DFT results

SiN:H glass (43 at.% Si, 31 at.% N and 26 at.% H, ρ = 2.495 g/cm³) by r2SCAN (remark: a learned potential made the glass) → static dielectric constant 9.01
AgSbSe glass (atomic ratio Ag:Sb:Se = 20:28:52) by r2SCAN (remark: a learned potential made the glass) → static dielectric constant 26.8
amorphous Ga36Sn24In20Zn20 oxide by r2SCAN (remark: a learned potential made the glass) → static dielectric constant 13.4
Ti16.7Si8La4.3Nb4.3O66.7 glass by r2SCAN (remark: a learned potential made the glass) → static dielectric constant 19.1
In26.2Si7.3Ga5O61.5 glass by r2SCAN (remark: a learned potential made the glass) → static dielectric constant 14.2
amorphous In53Ga21Zn16Sn10 oxide by r2SCAN (remark: a learned potential made the glass) → static dielectric constant 14.6
amorphous Si50B34Al16 oxide by r2SCAN (remark: a learned potential made the glass) → static dielectric constant 4.05
Y10.9Si8.4Zr8.4Hf7.4O64.9 glass by r2SCAN (remark: a learned potential made the glass) → static dielectric constant 15.6
amorphous Zr81Sr19 oxide by r2SCAN (remark: a learned potential made the glass) → static dielectric constant 20.9
Zr26.7Y8O65.3 glass by r2SCAN (remark: a learned potential made the glass) → static dielectric constant 21.2
Zn27.1Sn8.1Si7.2O57.6 glass by r2SCAN (remark: a learned potential made the glass) → static dielectric constant 12.2
Al20.4Zr14.2Ta1.8O63.6 glass by r2SCAN (remark: a learned potential made the glass) → static dielectric constant 15.5